We ran rev-vdW-DF2 on an ordered monolayer of the carboxylic acid C12H22O2 (R-COOH → RCOO* + ½ H2, R = undec-10-enyl) on bare Mo(110) surface (3.58 molecules per nm², 1 per cell) (remark: a carboxylate has bent over, and binds through its carbon too) and found that its number of gauche defects in the tails is 0 per cell, its mean number of adsorbate–substrate bonds is 6 per molecule, its mean d(O_mol–Mo_surf) is 2.17 Å and its mean d(C_mol–Mo_surf) is 2.42 Å.
We ran DFT-PBEsol on the band of the Si-O stretch of OH bonded to Si (mixed with the bend of OH bonded to Si; motion of the slab's own bonds; the lower in wavenumber of 2 such; one mode per cell) at the reacting site after the step Hf-O-H* + ZrCl4 → Hf-O-ZrCl3* + HCl (earlier: HfCl4 binds at O-H and loses Cl as HCl, then H2O replaces the grafted group's Cl with OH, releasing HCl (three times)) on (101) surface of α-cristobalite SiO2 with 4.9 Q³ silanols/nm² (1.6 nm² cell) (remark: not checked against measurements; the product may have lower forms) and found that its infrared band strength per cell for out-of-plane polarisation is 64 km/mol.